According to r2SCAN+rVV10, InSbGeTe4 (R3m) has a lattice parameter a of 4.257 angstrom, a length of lattice vector c of 40.71 angstrom, a ρ_calc of 6.390 g/cc, an average nearest-neighbor distance of 2.948 angstrom and an average layer-to-layer distance of 13.57 angstrom. When InSbGeTe4 (trigonal) is measured, the density is 6.4722 g/cm³ (X-ray density from lattice parameters). According to r2SCAN meta-GGA, CaPd6Cu6 (C2/m) has a lattice parameter a of 10.06 angstrom, a lattice parameter b of 8.580 angstrom and a length of lattice vector c of 4.918 angstrom. According to r2SCAN meta-GGA, tetragonal ordered Cd0.5Hg0.25Zn0.25Se (P-4m2) has a lattice parameter a of 4.245 angstrom and a length of lattice vector c of 12.16 angstrom. At the r2SCAN meta-GGA level, orthorhombic Cs2Li2HfSe4 (C222) shows a lattice parameter a of 6.368 angstrom, a lattice parameter b of 14.31 angstrom and a length of lattice vector c of 6.351 angstrom. According to r2SCAN meta-GGA, triclinic Zr5Mo (P-1) has a lattice parameter a of 3.412 angstrom, a lattice parameter b of 5.803 angstrom, a length of lattice vector c of 7.371 angstrom, a ρ_calc of 6.998 g/cc, an average nearest-neighbor distance of 2.883 angstrom and an average distance d_avg from Mo to the 8 nearest atoms of 2.857 angstrom. At the HSE06 hybrid DFT level, Sr4Zr4O11 (P1) shows a lattice parameter a of 5.801 angstrom, a lattice parameter b of 5.821 angstrom and a length of lattice vector c of 8.199 angstrom. At the r2SCAN meta-GGA level, Zr substituting for Hf in Hf2MoPt (Fm-3m) (25% Zr) shows a lattice parameter a of 6.586 angstrom, an average distance from the dopant site to its 8 nearest neighbors of 2.859 angstrom and a relative variation of the volume per atom of 0.814 %. At the r2SCAN meta-GGA level, substitutional Cd on the Ga site in cubic ZrNi4Ga (F-43m) (1 of 4 replaced) shows a lattice parameter a of 6.757 angstrom, an average distance from the dopant site to its 16 nearest neighbors of 2.854 angstrom and a relative variation of the volume per atom of 1.186 %. According to DFT (PBEsol), orthorhombic BaMgSi (Pnma) has a lattice parameter a of 8.140 angstrom, a lattice parameter b of 4.761 angstrom and a length of lattice vector c of 8.257 angstrom. According to r2SCAN meta-GGA, substitutional Hf on the La site in orthorhombic LaNi4Si (Cmmm) (1 of 6 replaced) has a lattice parameter a of 5.139 angstrom, a lattice parameter b of 8.154 angstrom, a length of lattice vector c of 3.957 angstrom, an average distance from the dopant site to its 18 nearest neighbors of 2.984 angstrom and a relative variation of the volume per atom of -2.218 %. At the r2SCAN meta-GGA level, substitutional Na on the Sr site (8-fold site) in tetragonal Sr3Sc2O6 (I4/mmm) (1 of 9 replaced) shows a lattice parameter a of 4.053 angstrom, a length of lattice vector c of 20.16 angstrom, an average distance from the dopant site to its 8 nearest neighbors of 2.665 angstrom and a relative variation of the volume per atom of -0.441 %. At the r2SCAN meta-GGA level, substitutional Ga on the Ge site in rhombohedral CuGeAsS (R3m) (1 of 13 replaced) shows a lattice parameter a of 3.836 angstrom, a length of lattice vector c of 18.85 angstrom, an average distance from the dopant site to its 4 nearest neighbors of 2.406 angstrom and a relative variation of the volume per atom of -0.192 %. According to r2SCAN meta-GGA, substitutional Cu on the Be site in tetragonal ordered BeZnS0.5Te1.5 (P-4m2) (1 of 8 replaced) has a lattice parameter a of 4.017 angstrom, a length of lattice vector c of 11.57 angstrom, an average distance from the dopant site to its 4 nearest neighbors of 2.484 angstrom and a relative variation of the volume per atom of 0.394 %. According to r2SCAN meta-GGA, substitutional Sn on the Ga site (site 4 of 7) in orthorhombic Ga7P3As4 (Imm2) (1 of 14 replaced) has a lattice parameter a of 4.000 angstrom, a lattice parameter b of 3.969 angstrom, a length of lattice vector c of 39.13 angstrom, an average distance from the dopant site to its 4 nearest neighbors of 2.583 angstrom and a relative variation of the volume per atom of 2.547 %. At the HSE06 hybrid DFT level, tetragonal ordered MgSn0.5Si0.5N2 (I-42m) shows a lattice parameter a of 4.499 angstrom and a length of lattice vector c of 9.483 angstrom. At the r2SCAN meta-GGA level, substitutional Na on the Ba site (site 3 of 3) in hexagonal perovskite Ba5Nb4O15 (1 of 5 replaced) shows a lattice parameter a of 5.799 angstrom, a length of lattice vector c of 11.85 angstrom, an average distance from the dopant site to its 12 nearest neighbors of 3.013 angstrom and a relative variation of the volume per atom of -0.124 %. According to r2SCAN meta-GGA, Hf substituting for Ti in Ti2GeO6 (P42/mnm) (1 in 8) has a lattice parameter a of 4.557 angstrom, a length of lattice vector c of 8.873 angstrom, an average distance from the dopant site to its 6 nearest neighbors of 2.055 angstrom and a relative variation of the volume per atom of 1.782 %. At the r2SCAN meta-GGA level, orthorhombic Pd3Ag13 (Amm2) shows a lattice parameter a of 8.207 angstrom, a lattice parameter b of 7.944 angstrom and a length of lattice vector c of 8.221 angstrom. At the r2SCAN meta-GGA level, NbIr2Cu (I4/mmm) shows a lattice parameter a of 3.982 angstrom, a length of lattice vector c of 7.294 angstrom, a ρ_calc of 15.53 g/cc, an average nearest-neighbor distance of 2.700 angstrom and a minimum distance between any two atoms of 2.700 angstrom. According to HSE06 hybrid DFT, rhombohedral KInCl3 (R3) has a lattice parameter a of 7.589 angstrom and a length of lattice vector c of 19.66 angstrom. According to r2SCAN meta-GGA, Cd4SeTe3 (Pc) has a lattice parameter a of 7.872 angstrom, a lattice parameter b of 9.164 angstrom and a length of lattice vector c of 7.872 angstrom. At the r2SCAN meta-GGA level, substitutional Ge on the Al site in monoclinic Zn3GaAlN4 (Cc) (with 25% germanium) shows a lattice parameter a of 14.47 angstrom, a lattice parameter b of 6.437 angstrom, a length of lattice vector c of 5.634 angstrom, an average distance from the dopant site to its 4 nearest neighbors of 1.888 angstrom and a relative variation of the volume per atom of 1.024 %. According to r2SCAN meta-GGA, Ga substituting for Co in L12 TaCo3 (Pm-3m) (1 in 24) has a lattice parameter a of 3.614 angstrom, an average distance from the dopant site to its 12 nearest neighbors of 2.592 angstrom and a relative variation of the volume per atom of 1.096 %. According to r2SCAN meta-GGA, Hf substituting for Sn in rock-salt SnSe (Fm-3m) (3.7% Hf) has a lattice parameter a of 6.015 angstrom, an average distance from the dopant site to its 6 nearest neighbors of 2.720 angstrom and a relative variation of the volume per atom of -0.014 %.